Computed values

Q: What does r²SCAN give for the neutral Sr vacancy (V_Sr) in rhombohedral SrPtAl₂ (No. 166) (32-atom cell, from the pure elements)?
A: The formation energy is 1.9 eV.

Q: What does HSE06 give for a neutral Cu self-interstitial (Cuᵢ) in monoclinic SrCuCrS₃ (No. 11) (24-atom cell, from the pure elements) (remark: doubtful: it includes the strain energy of another functional's geometry)?
A: The formation energy is 1.3 eV.

Task: estimate the HSE06 result for the neutral Rb vacancy (V_Rb) in tetragonal RbScF₂Cl₂ (No. 123) (24-atom cell, from the pure elements) (remark: doubtful: it includes the strain energy of another functional's geometry).
Answer: formation energy 6.2 eV

Q: What does SevenNet-0 (machine-learned potential) give for the neutral La vacancy (V_La) (11-fold site) in monoclinic La₂CoGe₂ (No. 12) (30-atom cell, from the pure elements)?
A: The formation energy is 3.5 eV.

Q: What does r²SCAN give for the neutral La vacancy (V_La) in hexagonal LaNi₄Cu (No. 187) (36-atom cell, from the pure elements)?
A: The formation energy is 4.2 eV.

Q: What does optPBE-vdW give for a neutral La vacancy in SrLaAuGe (F-43m) (32-atom cell, from the pure elements) (remark: doubtful: it includes the strain energy of another functional's geometry)?
A: The formation energy is 2.7 eV.

Task: estimate the PET-OMAD-S (machine-learned potential) result for a neutral Zn-on-Pt antisite (Zn_Pt) (5-fold site) in tetragonal Ba₂Pt₃ZnSi₄ (No. 115) (30-atom cell, from the pure elements).
Answer: formation energy 1.6 eV

Task: estimate the PET-OMat-S+D3(BJ) (machine-learned potential) result for a neutral Ga-on-Se antisite (site 4 of 7) in In5Ga3TeSe7 (Pm) (32-atom cell, from the pure elements).
Answer: formation energy 2.4 eV

Q: What does PBEsol give for the neutral Au vacancy (V_Au) in rhombohedral Ba₂AuO₂Cl (No. 166) (42-atom cell, from the pure elements)?
A: The formation energy is 1.7 eV.

Task: estimate the LDA result for a neutral Al-on-As antisite (Al_As) in trigonal InAlAsSb (No. 156) (36-atom cell, from the pure elements) (remark: doubtful: it includes the strain energy of another functional's geometry).
Answer: formation energy 2.4 eV

Task: estimate the PBEsol result for a neutral Zn-on-Te antisite (Zn_Te) in rhombohedral CdZnSeTe (No. 160) (28-atom cell, from the pure elements).
Answer: formation energy 2.0 eV

Task: estimate the TM result for the neutral Ir vacancy (V_Ir) in tetragonal UIrGa₅ (No. 123) (28-atom cell, from the pure elements) (remark: doubtful: it includes the strain energy of another functional's geometry).
Answer: formation energy 2.8 eV

Task: estimate the rVV10 result for a neutral Te-on-S antisite (Te_S) (next to 3 Hf) in trigonal HfSnS₂Te₂ (No. 156) (24-atom cell, from the pure elements).
Answer: formation energy 1.4 eV

Task: estimate the MACE-MPA-0+D3(BJ) (machine-learned potential) result for the neutral Cl vacancy (V_Cl) in monoclinic ZrCl₂I₂ (No. 13) (30-atom cell, from the pure elements).
Answer: formation energy 3.3 eV

Task: estimate the PET-OMat-S (machine-learned potential) result for a neutral Ga-on-As antisite (Ga_As) (next to 1 Ga and 5 In) in triclinic In₄Ga₃As₂Sb₅ (No. 1) (28-atom cell, from the pure elements).
Answer: formation energy 0.2 eV

Q: What does PET-OMat-S (machine-learned potential) give for the neutral Ga vacancy (V_Ga) in orthorhombic In₃GaAs₄ (No. 25) (32-atom cell, from the pure elements)?
A: The formation energy is 3.0 eV.

Task: estimate the r²SCAN result for a neutral Ag interstitial in Fr2AgAuCl6 (I4/mmm) (30-atom cell, from the pure elements).
Answer: formation energy 0.7 eV

Q: What does optB86b-vdW give for a neutral Y-on-Sc antisite (Y_Sc) (site 2 of 4) in monoclinic YSc₄AlN₆ (No. 8) (24-atom cell, from the pure elements) (remark: doubtful: it includes the strain energy of another functional's geometry)?
A: The formation energy is 0.9 eV.

Task: estimate the PBEsol result for the neutral Ge vacancy (V_Ge) (site 7 of 8) in monoclinic Ti₂PtPdGe₂ (No. 6) (48-atom cell, from the pure elements).
Answer: formation energy 4.2 eV

Task: estimate the PET-MAD-S 1.6 (machine-learned potential) result for a neutral La-on-Rh antisite in LaRhPF (P4/nmm) (32-atom cell, from the pure elements) (remark: doubtful: the cell, or its vacuum, may be too small for this result).
Answer: formation energy 2.6 eV

Q: What does r²SCAN give for the neutral As vacancy (V_As) (site 1 of 4) in triclinic Ga₂PAs (No. 1) (32-atom cell, from the pure elements)?
A: The formation energy is 3.8 eV.

Task: estimate the MACE-MPA-0 (machine-learned potential) result for the neutral Cd vacancy (V_Cd) in cubic Cd₄Al₆O₁₂Te (No. 217) (46-atom cell, from the pure elements).
Answer: formation energy 2.8 eV

Q: What does rev-vdW-DF2 give for the neutral Si vacancy (V_Si) (site 1 of 7) in orthorhombic Sn₃Si₇ (No. 44) (30-atom cell, Sn-rich) (remark: doubtful: it includes the strain energy of another functional's geometry)?
A: The formation energy is 3.0 eV.

Task: estimate the r2SCAN+rVV10 result for a neutral Se vacancy (site 8 of 8) in TaWMo2Se8 (Cm) (24-atom cell, from the pure elements).
Answer: formation energy 3.0 eV